According to GGA-PBEsol, O12 P1 Sb2 Sr5 (P-1) (remark: doubtful: the cell and its end members may not have kept one structure) has an excess enthalpy over a mechanical mixture of P-1 Sr5Sb3O12 and P-1 Sr5P3O12 of 79.41 meV/atom.